DD-RSH-CAM with spin-orbit coupling predicts that 2H-ZnSe has a theoretical excess of the least direct gap over the band gap by DD-RSH-CAM of 0.00 eV and an inverse range of the screening of 1.22 Å⁻¹.